Bi on Se's site in free-standing monolayer 2H-MoSe2 | HSE (remark: such values missed their lab check) | (−1/0) charge transition level above the VBM 0.84 eV | (−1/0) charge transition level below the CBM 1.14 eV | vacuum-aligned ε(0/-1) -4.88 eV
CCCC on the Al/Ni-terminated (110) surface of NiAl | rev-vdW-DF2 | total net Bader charge summed over the adsorbate atoms -2.50 e | adsorbate-induced work function change, one adsorbate per 0.94 nm² -0.03 eV | highest adsorbate normal-mode frequency (harmonic approximation) 1808 cm⁻¹
Si-H bond cleavage in Si(SiH3)F2-H (Si cluster model) by aqueous F⁻, 3 extra explicit H2O, [etchant] = 1 M, associative pathway | ωB97M-V/SMD//B3LYP-D4 (remark: this method missed its lab check) | maximum Gibbs energy rise from the reactants or any on- or off-path minimum to a later transition state at 25 °C 92.7 kJ mol⁻¹ | log10 of the reaction rate per bond in 1/s from the Eyring equation at 25 °C with 1 M etchant -3.4 | dilute-limit log k at 25 °C (k = second-order Eyring rate constant per bond in M⁻¹ s⁻¹) -0.8
amorphous SiO2 surface with 4.1 fluorine atoms per square nanometer, etch step (*O)2SiF2 + HF(g) + HF(g) → (*O)SiF3 + *OH + HF(g) (HF breaking the Si-O back bond, with a second HF as the proton's relay), central Si with r(Si–F) = 1.56, 1.58 Å and r(Si–O) = 1.60, 1.61 Å before reaction, scissile bond 1.61 Å, A_cell = 1.45 nm² | HSE06-D3(BJ)//r²SCAN+rVV10 (remark: r2SCAN+rVV10 missed its lab check on barriers; a lower adsorbed state, with the proton already passed, may exist; one patch of a glass that a learned potential made; one site of one small amorphous model; the surface is metastable, as it has a lower form) | E(TS) − E(adsorbed reactants) 0.78 eV | ΔE_overall (maximum of later-state minus earlier-state energy, incl. desorption) 0.78 eV
IrCl(CO)(ads) → Ir(CO)(ads) + Cl(ads) on the Ir(111) surface | r²SCAN+rVV10//rev-vdW-DF2 (remark: the same calculation in rev-vdW-DF2 missed its lab check) | E_a from the adsorbed reactant 0.76 eV
amorphous In-Zn oxide (In:Zn = 1:3), O atom (bonded to 2 In and 2 Zn; 2.47 Å from the defect) at interstitial H (charge -1; as a hydroxyl; nearest metals Zn at 2.4 Å, In at 2.5 Å, Zn at 2.6 Å, In at 2.6 Å and Zn at 2.8 Å) | r²SCAN (remark: not checked against measurements; a learned potential made the glass; metals trap two of the electrons, and in HSE06 such forms are almost never as stable as charge +1; includes a lasting rearrangement of the glass; without the cell's charged background, about 0.2 eV higher per unit of positive charge; with the core hole its sign may differ) | ΔE_B(O 1s, initial state) with respect to the pristine-film O average -0.20 eV | change in the atom's initial-state O 1s binding energy on introducing the defect -0.10 eV
the aqueous cleavage of the Si-Si bond of SiH2(SiH3)-SiH3 (a cluster model of silicon) by HO2⁻ (keeping its O-O bond), 3 further explicit waters, etchant at 1 mol/L, associative path | PBE0-D3(BJ)/SMD//B3LYP-D4 (remark: this method missed its lab check; in ωB97M-V/SMD it lies below a neighboring minimum, so is no barrier from that side) | Gibbs free energy change at 25 °C from the isolated reactants to the third transition state (transfer of hydrogen) 58.9 kJ mol⁻¹
periclase (MgO), substitutional Pt on the Mg site, +2 charge state, excluding phonon scattering by free carriers | r²SCAN + T-matrix and Boltzmann transport (remark: this method missed its lab check on dopants that give free carriers; the defect's scattering is probably a little low) | defect concentration for a 10% reduction in lattice thermal conductivity at 300 K 1.6e+19 cm⁻³ | defect concentration for a 50% reduction in lattice thermal conductivity at 300 K 2.3e+20 cm⁻³